r2SCAN predicts that Co2Ga2Ge2Mn2Sr in P4mm has a shear elastic modulus of 51 GPa and a Young's modulus of 124 GPa. r2SCAN+rVV10 gives Mn2Sb2Sr3Te2 in R-3m a shear elastic modulus of 26 GPa and a Young's modulus of 64 GPa. r2SCAN gives TiFe2Ir3 in P-3m1 a shear elastic modulus of 120 GPa and a Young's modulus of 309 GPa. r2SCAN predicts that Be6Cr2FeNb4 in R-3m has a shear elastic modulus of 92 GPa and a Young's modulus of 226 GPa. PBEsol gives B2FeMn in I41md a shear elastic modulus of 186 GPa and a Young's modulus of 461 GPa. r2SCAN gives L21 Co2GeZn a shear elastic modulus of 84 GPa and a Young's modulus of 219 GPa. r2SCAN predicts that BaRh4Si4 in I4/m has a shear elastic modulus of 30.7 GPa and a Young's modulus of 85.7 GPa. r2SCAN+U+rVV10 predicts that Cu2O5Se in C2/c has a shear elastic modulus of 38 GPa and a Young's modulus of 101 GPa. r2SCAN predicts that Al2B2GaMn4Mo2Zn4 in Cmmm has a shear elastic modulus of 79 GPa and a Young's modulus of 196 GPa. r2SCAN predicts that Cu3Au-type Au3Pd has a shear elastic modulus of 23 GPa and a Young's modulus of 66 GPa. r2SCAN gives As2CaMn2 in P-3m1 a shear elastic modulus of 40 GPa and a Young's modulus of 97 GPa. r2SCAN+U gives Fe2O3 in Pc a shear elastic modulus of 67 GPa and a Young's modulus of 178 GPa. Experimentally, Fe2O3 (hematite, R-3c) has a shear modulus of 94 GPa and a Young's modulus of 200 GPa (approximate).